{"formula": "AlN", "case": "W substituting for Al (W_Al), charge -1, spin 2, about Cs symmetry, nucleus: Al with 4 N at 1.85 to 1.91 Å, 3.07 Å from the atom with the most spin", "xc": "hybrid DFT (HSE06)", "remark": "sensitive to the k-mesh; the isotropic part lacks core polarization", "isotropic ²⁷Al HFCC [MHz]": 8.13, "²⁷Al anisotropic hyperfine constant b (A∥ = a + 2b) [MHz]": 0.79}
{"formula": "theta-Al2O3", "case": "complex of Hf substituting for Al and an Al vacancy (Hf_Al–V_Al), charge 0, spin 1, on the Al site with 4 O at a mean 1.77 Å and the Al site with 4 O at a mean 1.77 Å, about Cs symmetry, nucleus: Al with 4 O at 1.75 to 1.79 Å, 3.17 Å from the atom with the most spin, mean of 2 alike", "xc": "r2SCAN on HSE06 geometries", "remark": "the ground state is unsure; the isotropic part lacks core polarization", "isotropic ²⁷Al HFCC [MHz]": -2.24, "²⁷Al anisotropic hyperfine constant b (A∥ = a + 2b) [MHz]": 0.24}